single Al adatom on Al(111) with a 3:1 Al:Mg mixed surface layer by r²SCAN+rVV10 (remark: the added element's arrangement is assumed) => closest Al separation at the energetically most favourable adsorption site 2.64 Å, elevation above the unadsorbed surface's outermost atom at the energetically lowest site 1.58 Å, adatom spin moment magnitude (Hirshfeld) at the preferred adsorption site 0.00 μB
single S adatom on clean RuAl(110) by rev-vdW-DF2 => shortest distance to an Al atom at the transition state of the lowest-barrier hop 2.27 Å, transition-state height above the clean surface's topmost atom, for the lowest-barrier hop 1.75 Å, Bader charge at the saddle point of the lowest-barrier hop -0.91 e, size of the adatom's Hirshfeld spin moment at the activated state of the easiest hop 0.00 μB